| formula | symmetry | case | measured | method | remark | ΔHf [eV/atom] |
|---|---|---|---|---|---|---|
| MgPdGa | I4mm | - | - | LDA | doubtful: it includes the strain energy of another functional's geometry | -0.59 |
| LaAg5 | F-43m | - | - | PBEsol | - | -0.19 |
| ZrWCSi | R3m | - | - | SOGGA11 | - | -0.48 |
| RuNi3Al4 | P4/mmm | - | - | HSE06 | - | -0.80 |
| K3Ba6Bi2SbO3 | C2/m | - | - | HSE06 | - | -1.57 |
| Ba3SnO4 | Amm2 | - | - | SevenNet-0 (machine-learned potential) | - | -2.28 |
| Ga6Se5S | P3m1 | - | - | r2SCAN+D3(BJ) | - | -0.70 |
| MoPt3Se5Te3 | P3m1 | - | - | LDA | doubtful: it includes the strain energy of another functional's geometry | -0.29 |
| PbHg2ZnS4 | R3m | - | - | PET-OMAD-S (machine-learned potential) | - | -0.34 |
| pyrite-type MgSe2 | - | - | - | r2SCAN+D3(BJ) | - | -1.02 |
| Lu2NiGa | P4/mmm | - | - | r2SCAN | - | -0.54 |
| As2InSe4Cl | C2/m | - | - | r2SCAN | - | -0.33 |
| MgK2SiSe4 | I-42m | - | - | HSE06 | - | -1.01 |
| Y2CoAuO6 | R-3 | - | - | PBEsol | - | -2.00 |
| β-vanadium pentoxide | - | - | V2O5 (Pmmn): formation enthalpy = -370.6 kcal/mol, or -2.296 eV/atom (298.15 K) | rev-vdW-DF2 | - | -2.44 |
| Rh4PtSi2 | R-3m | - | - | MACE-MPA-0 (machine-learned potential) | - | -0.49 |
| ZrSiC2 | Pmm2 | - | - | r2SCAN | - | 0.37 |
| MgCdHg2Te4 | Pmm2 | - | - | PET-OMAD-S (machine-learned potential) | - | -0.36 |
| AgNi2IO6 | R3 | - | - | r2SCAN | not the ground state | -0.63 |
| Sr2IrCu | R3m | - | - | PBEsol | - | -0.13 |
| Pd7Ge4 | Imm2 | - | - | BEEF-vdW | doubtful: it includes the strain energy of another functional's geometry | -0.41 |
| Fe3Au2 | P4/mmm | - | - | LDA | doubtful: it includes the strain energy of another functional's geometry | 0.22 |
| PbSbAsO6 | P312 | - | - | PBEsol | - | -1.44 |
| Ge2Sn3ZnO6 | P4mm | - | - | rVV10 | - | -1.29 |
| Ca2Ni4AgP3 | P-4m2 | - | - | HSE06 | - | -0.63 |
| MgCd | R-3m | - | MgCd (Pmma): formation enthalpy = -16.7 kJ/mol (298 K) | PBEsol | - | -0.07 |
| Pt3AgZn2 | P4/mmm | - | - | MS2 | doubtful: it includes the strain energy of another functional's geometry | -0.38 |
| Sr4Ni3P | Pmm2 | - | - | r2SCAN+rVV10 | - | -0.32 |
| Zr5In | Cmmm | - | - | r2SCAN | - | -0.18 |
| Al2B2NAs3 | Amm2 | - | - | vdW-DF3-opt1 | - | -0.05 |
| Sn3SSeTe | C2 | C2 configuration, 71% heteroatomic pairs | - | PET-OMAD-S (machine-learned potential) | doubtful | -0.38 |
| MgHgZn2Te4 | Ama2 | - | - | PET-OMAD-S+D3(BJ) (machine-learned potential) | - | -0.34 |